Simulation summary

PBEsol run on cubic CaZrF6 in Fm-3m finished: total (electronic + ionic) dielectric constant = 6
r²SCAN+D3(BJ) run on hexagonal TiSe2 in P63mc, under biaxial strain of +0.8% in the (0001) plane finished: strain perpendicular to the (0001) plane = -0.442 %
LDA run on rhombohedral ordered Ge0.4Sn0.6 in R3m finished: Voigt–Reuss–Hill shear modulus = 31.58 GPa, Young's modulus E in the Hill approximation = 78.95 GPa, elastic stiffness c11 = 96.83 GPa, elastic stiffness c12 = 32.83 GPa, elastic stiffness c13 = 27.32 GPa, elastic stiffness c33 = 104.7 GPa
GAM run on tetragonal SnPt2AgSr in I-4m2 finished: DOS within ~0.2 eV of EF = 0.445 states/eV per atom